PET-OMat-S (machine-learned potential) predicts that AgInSeS in R-3m, rhombohedral (2/2 SL) has an elastic stiffness constant C11 of 103.0 GPa, an elastic stiffness constant C12 of 47.82 GPa, an elastic stiffness constant C13 of 43.65 GPa, an elastic stiffness constant C33 of 86.95 GPa and an elastic stiffness constant C44 of -14.03 GPa. v2-sregTM gives Ir2Co2SiGe in P4mm, tetragonal (1/1 SL) (remark: doubtful: the cells may be in different spin or electronic states, so their differences needn't come from the stated change) a density of electronic states g(E) within roughly 0.4 eV on either side of the Fermi level of 0.861 states/eV per atom. r²SCAN predicts that VCoNiSi3 in R3m, rhombohedral has a formation energy from the elements of -0.4 eV atom⁻¹. BLYP gives Co2CuPtNi2Si6 in Pm, monoclinic (1/1 SL) a density of electronic states g(E) within roughly 0.4 eV on either side of the Fermi level of 0.451 states/eV per atom. HISS predicts that Sc4RuCo in I422, tetragonal has an average volume per atom of 19 Å³/atom. PET-OMat-S (machine-learned potential) gives LaYAg2 in Fm-3m, cubic a longitudinal sound velocity vl (polycrystalline) of 3.313 km/s, a transverse wave speed cT in a polycrystalline solid of 1.488 km/s and an elastic-constant Debye temperature TD of 168.1 K. GGA-PBEsol predicts that MgZr2In in P4/mmm, tetragonal has an average volume per atom of 21 Å³/atom. r²SCAN gives Pd5Pt5Ru2 in Pmmm, orthorhombic (1/1 SL) an average volume per atom of 15 Å³/atom. PET-OMat-S (machine-learned potential) predicts that HfNbMn2 in P4/mmm has a bulk elastic modulus of 170 GPa. rev-vdW-DF2 predicts that TaSeS in R-3m, rhombohedral (4/4 SL) has a density of electronic states g(E) within roughly 0.4 eV on either side of the Fermi level of 0.479 states/eV per atom. r2SCAN+rVV10 predicts that LaRu2AsSi in I4mm has a reflectance at 589 nm of 44.90 %, a refractive index at 589 nm of 3.662, an extinction coefficient at 589 nm of 2.202, a refractive index at 193 nm of 2.069 and an extinction coefficient at 193 nm of 2.004. revTPSS gives Hf6MnInBi in P-6, hexagonal a density of electronic states g(E) within roughly 0.4 eV on either side of the Fermi level of 0.946 states/eV per atom. r²SCAN gives MgPb2SnSe2S2 in P21/m, monoclinic (2/2 SL) a formation energy from the elements of -0.8 eV atom⁻¹. GGA-PBEsol predicts that hexagonal Gd2O3 in P-3m1, trigonal has a net magnetization of 2.8 μB/atom. LDA predicts that LiCuSiS3 in P1, triclinic (2/2 SL) (remark: doubtful) has a CBM effective mass of 0.77 m0. MS2 gives VPd2Pt2 in P4/m, tetragonal (1/1 SL) (remark: doubtful: it includes the strain energy of another functional's geometry) a formation energy from the elements of -0.3 eV atom⁻¹. r²SCAN gives CaFe2Ni3 in P6/mmm, hexagonal an average volume per atom of 14 Å³/atom. GGA-PBEsol predicts that MnP-type NiGe has a formation energy from the elements of -0.4 eV atom⁻¹. LDA gives ZrTaNbMoS8 in Pm, monoclinic (2/2 SL) a density of electronic states g(E) within roughly 0.4 eV on either side of the Fermi level of 0.557 states/eV per atom and a maximum atom-resolved spin moment of 0.001 μ_B. Experimentally, MgSiO3 (enstatite, Pbca) has a formation enthalpy of -1545.6 kJ/mol (298 K, assessed for consistency with phase equilibria). GGA-PBEsol predicts that MgSiO3 post-perovskite in Cmcm, orthorhombic has a formation energy from the elements of -2.7 eV atom⁻¹. MACE-MPA-0 (machine-learned potential) predicts that Ag2AlGaO4 in P-6m2, hexagonal (2/2 SL) has a formation energy from the elements of -1.7 eV atom⁻¹. r²SCAN gives VWB2 in Imm2, orthorhombic a formation energy from the elements of 0.1 eV atom⁻¹. r²SCAN predicts that TiNbW2C3 in Cm, monoclinic (1/1 SL) has a density of electronic states g(E) within roughly 0.4 eV on either side of the Fermi level of 0.315 states/eV per atom. PBEsol+DMFT gives MoWIr2Co4 in Amm2, orthorhombic (1/1 SL) a calculated Eg of 0.0 eV. r²SCAN gives IrCo4 in C2/m, monoclinic a net magnetization of 1.6 μB/atom. OFR2 gives Zr2Ta2SeSTe6 in P3m1, trigonal (1/1 SL) a density of electronic states g(E) within roughly 0.4 eV on either side of the Fermi level of 0.444 states/eV per atom. rSCAN gives MgCdSe2 in I-42d, tetragonal an average volume per atom of 27 Å³/atom. rMS-RPBEl predicts that HfTiWAl2Ga in P2/m, monoclinic (2/2 SL) has a formation energy from the elements of -0.3 eV atom⁻¹. rMS-RPBEl predicts that Rh2Ag in P-3m1, trigonal has a formation energy from the elements of 0.2 eV atom⁻¹. BLYP predicts that HfZrIr3Ni3 in Pmm2 (1 + 1 superlattice) (remark: doubtful: it includes the strain energy of another functional's geometry) has a formation energy from the elements of -0.6 eV atom⁻¹. HSE gives a nanosheet of CaTlSCl (180°-twisted bilayer, Tl-on-S stacking) (remark: doubtful) an ionization potential of 7.5 eV. GGA-PBEsol predicts that VCrW6 in Pmmm, orthorhombic (1/1 SL) has a density of electronic states g(E) within roughly 0.4 eV on either side of the Fermi level of 0.498 states/eV per atom.